With r2SCAN+rVV10, we obtain for ZnTiSb2O6 (P-1) a net magnetic moment μ of 0.0 μ_B/atom.

Calculations on Cu6Mo (R-3, rhombohedral) with r²SCAN yield a net magnetic moment μ of 0.1 μ_B/atom.